Compound & System & Theory & Remark & Specific resistance [fΩ m²] & Mean probability of electron backscattering at the interface [%] & Areal Landauer conductance [×10¹⁵ S/m²] \\
\hline
the bcc Mo(110) / 3.6 F atoms per nm² / bcc Mo(110) junction & listed from the bottom up, close-packed rows parallel & PBEsol + Landauer transport & the same calculation in r2SCAN missed its lab check on sharp joins of pure metals; an idealized interface & 0.370 & 30.7 & 0.8277 \\